Computed values

When SiC(100) [F-43m]/orthorhombic OsP₂(101) is calculated with r2SCAN+rVV10 with HSE06 band edges, the VBO (film relative to the substrate) is -0.67 eV and the CBO (film relative to the substrate) is 0.18 eV.
We ran r2SCAN with HSE06 band edges on Mn on Ni's site in BaNiO2 (Cmcm) (in the growth that favours it most) and found that its formation energy at the VBM for charge state +1 is -0.35 eV and its formation energy at the VBM for charge state 0 is 0.92 eV.
When natroxalate (disodium oxalate) (at 300 K) is calculated with r2SCAN meta-GGA, the phonon frequency below which 50% of the heat is carried for a grain size of 100 nm is 78 1/cm.
We ran r2SCAN+SOC on titanium niobium oxide (#8) (remark: The holes are so heavy that they may hop rather than move in bands, which the calculation assumes) and found that its intrinsic Seebeck coefficient along the direction of highest electrical conductivity at 900 K is -724 μV K⁻¹, its thermopower S at 900 K (undoped, direction of second-highest electrical conductivity) is -1083 μV K⁻¹ and its undoped Seebeck coefficient along the third-best conducting direction at 900 K is -1055 μV K⁻¹.